{"formula": "the Σ7 (321)[-111] symmetric tilt grain boundary in bcc Mo", "xc": "r2SCAN + Landauer transport", "remark": "this method missed its lab check; may not be converged", "specific resistance [fΩ m²]": 0.762, "mean electron reflection probability [%]": 47.6, "Landauer conductance per area [×10¹⁵ S/m²]": 0.6246}